Computed values

bare monoclinic HfO2(001), surface Hf atom (bonded to 5 O, and to 2 Cl of the adsorbate; 0.8 Å below the adsorbate-free surface's top heavy atom) beside intact adsorbed TaCl5, coverage 0.95 per nm²
functional: PBEsol ΔSCF on r2SCAN+rVV10 geometries
remark: its lab check passed, but had no case like this; the surface is metastable, as it has a lower form; at best metastable, as a reacted form is lower; less sure for a transition metal in a compound
EB(Hf 4f7/2) − EB(substrate Hf 4f7/2): 0.18 eV

pristine (110) surface of rutile TiO2, ordered monolayer of the alcohol C12H26O (R-OH → RO* + H*, R = dodecyl, H* on a surface anion)
functional: optB88-vdW on rev-vdW-DF2 geometries
remark: not checked against measurements; sensitive to the slab's thickness; a small difference, which magnifies errors; at one density or more, protons moved, so the layer isn't quite the equation's product
energy change per molecule added on taking the packing density from 2.61 to 3.49 per nm² (negative if energy is released): -2.9 eV

reaction Ru(PhEt)(chd)* → Ru(PhEt)* + chd* on Ru(10-15) precovered with 1.2 PhEt per nm², 1.69 nm² cell, PhEt: ethylbenzene, chd: 1,3-cyclohexadiene
functional: harmonic transition-state theory on r2SCAN+rVV10//rev-vdW-DF2
remark: the same calculation in rev-vdW-DF2 missed its lab check on clean surfaces' barriers; an adsorbate's ring lies on the surface, and has nearly left its metal; close to its periodic image, so may depend on the cell's size; may be too fast, as any rise to the separated fragments isn't counted
log10 of the forward rate constant in s⁻¹ at 200 °C: 7.6
log10 of the forward rate constant in s⁻¹ at 300 °C: 8.5
log10 of the forward rate constant in s⁻¹ at 400 °C: 9.2

4H-SiC, Be(Si)-N(C) complex, 4H polytype, charge -1, on the Si site with 4 C at 1.89 to 1.90 Å and the C site with 4 Si at 1.88 to 1.90 Å, atom: Be with 3 C at 1.85 to 1.86 Å and 1 N at 2.09 Å, part of the defect
functional: r2SCAN ΔSCF
remark: such values missed their lab check, which had only other elements; functionals differ on Be's initial-state shifts
initial-state Be 1s binding-energy shift with respect to the Be_Si defect with charge -2: 0.82 eV
final-state screening term in ΔEB(Be 1s) relative to Be_Si(q = -2): 0.27 eV